DFT results

formula; symmetry; case; functional; remark; maximum zone-center phonon frequency (no LO-TO splitting) [cm^-1]
yttrium cobalt platinum boride Y2CoPtB; P4/mmm; biaxially strained by -1.5% in the (110) plane; hybrid DFT (HSE06); without LO-TO splitting; 766